CsGaSb2 [Pna21] by HSE06 hybrid DFT => calculated electronic band gap 1.72 eV